crystal, space group, system, theory, result
NaLaNi2O4(010) surface, Amm2, 7.3 Å thin film, PBE, work function Φ 2.94 eV
In4N2PSb, P1, "neutral P vacancy (V_P), 32-atom simulation cell, with respect to the elemental phases", PBEsol, formation energy E_f -0.34 eV